Simulation summary

r2SCAN-L gives Y replacing W (Y(W)) in WAl5 (space group #182) (substitution level 1/8) (remark: doubtful: it includes the strain energy of another functional's geometry) a substitution energy of 1.48 eV. r2SCAN+D3(BJ) predicts that the RhGeTe (100) surface (space group #61) (9.5-Å-thick slab) has a calculated smallest direct gap of 0.306 eV. PBEsol predicts that KCdSbCl6 (space group #149) (remark: doubtful) has a hole mass (harmonic mean over directions) of 5.720 m_e. PBEsol gives Sn replacing Si (Sn(Si)) in ScHf2Si2 (space group #127) (substitution level 1/12) a density of states within about 0.4 eV of the Fermi level of 0.795 states/eV per atom. WC gives the CuCdAlTe3 (010) surface (space group #8) (8.7-Å-thick slab) (remark: doubtful: it includes the strain energy of another functional's geometry) a surface energy of 0.40 J/m². PBEsol predicts that the Co5CuAl6 (010) surface (space group #65) (18.2-Å-thick slab) has a surface energy of 2.11 J/m². PBEsol predicts that CsNpCuS3 (space group Cmcm) has a formation energy of -1.16 eV per atom. PBEsol gives the YNiGeSi (001) surface (space group #63) (4.0-Å-thick slab) a density of states within about 0.2 eV of the Fermi level of 0.959 states/eV per atom. HISS+SOC gives the MgY2Cu2 (100) surface (space group #127) (7.6-Å-thick slab) a calculated band gap of 0.00 eV. r2SCAN gives the ScAu2Si (001) surface (space group #63) (10.4-Å-thick slab) a density of states within about 0.2 eV of the Fermi level of 0.508 states/eV per atom. In the lab, ZrFe2 (Fd-3m) shows an ordered moment of 1.56 μB (MgCu2 type, for Fe). PBEsol gives C15 ZrFe2 (space group #227) a density of states within about 0.4 eV of the Fermi level of 0.972 states/eV per atom, a spin polarisation near the Fermi level of -17.70 % and a largest spin moment on one atom of 1.726 μB. r2SCAN predicts that WVO4 (space group #109) has a formation energy of -2.37 eV per atom. r2SCAN+rVV10 predicts that P replacing O (P(O)) in a sheet of germanium monoxide (substitution level 1/16) has a work function of 5.29 eV. HSE06 gives Cd3ZnTe4 (space group #26) a volume of 33.7 Å³ per atom. HSE06 gives Ga3N2P (space group #36) a formation energy of -0.41 eV per atom. HSE06 gives the Co6PdNi (11-20) surface (space group #156) (5.0-Å-thick slab) (remark: doubtful: the run may have ended in a false, metastable or unconverged electronic or spin state) a work function of 4.38 eV. r2SCAN predicts that neutral Sb on the In site (Sb(In)) (site 3 of 5) in In5GaP4Sb2 (space group #156) (pure-element reservoirs, 36-atom supercell) has a formation energy of 1.75 eV. AM05 gives Hf substituting for Y in YAG (Y3Al5O12) (space group Ia-3d) (1 in 12) a net spin moment of the cell of 0.992 μB and a largest spin moment on one atom of 0.440 μB. DD-PBE0 gives LiYI4 (space group #10) a calculated band gap of 3.83 eV. PET-OMat-S (machine-learned potential) gives the MgScCu2 (10-10) surface (space group #194) (3.8-Å-thick slab) a surface energy of 1.52 J/m². PBEsol predicts that the Mg2SeTe (11-20) surface (space group #166) (10.0-Å-thick slab) has an ionization energy of 4.67 eV. PBEsol+DMFT gives the dititanium nitride (10-11) surface (space group #162) (9.7-Å-thick slab) a calculated band gap of 0.00 eV. SOGGA predicts that a (110)-oriented slab of MgZrZn2 (approximately 12 Å thick) has a work function of 4.32 eV. LDA gives a two-dimensional structure of In2Ga2S3Se (space group #8) (1-layer) (remark: doubtful) an electron affinity of 4.33 eV. optB88-vdW predicts that a neutral La vacancy (V(La)) in LaPdGeP (space group #129) (pure-element reservoirs, 32-atom supercell) has a formation energy of 4.97 eV. r2SCAN gives neutral Fe on the Ni site (Fe(Ni)) (site 6 of 9) in Fe3Co3PdNi9 (space group #6) (pure-element reservoirs, 32-atom supercell) a formation energy of 0.10 eV. PBEsol predicts that a neutral W vacancy (V(W)) in ditungsten boride (space group #140) (24-atom supercell, W-rich conditions) has a formation energy of 2.90 eV. HSE06 gives the CaIrGa4 (001) surface (space group #51) (13.8-Å-thick slab) a calculated band gap of 0.00 eV. SevenNet-0 (machine-learned potential) gives Li replacing Cu (Li(Cu)) in MgPd2Cu (space group #12) (substitution level 1/8) (remark: doubtful: it relaxed to a cell whose proportions differ from the given one's by over 8%) a substitution energy of -0.71 eV. AM05 gives the MgCuP (11-20) surface (space group #186) (11.8-Å-thick slab) (remark: doubtful: it includes the strain energy of another functional's geometry) a surface energy of 1.02 J/m². HISS gives the (100) surface of TaPd3 (space group Pmmn) (6.8 Å film) a density of states within about 0.2 eV of the Fermi level of 0.291 states/eV per atom. r2SCAN predicts that a neutral Sr vacancy (next to 12 Rh and 4 Sr) in Sr3CaRh8 (space group Cm) (36-atom cell, from the pure elements) has a formation energy of 2.70 eV.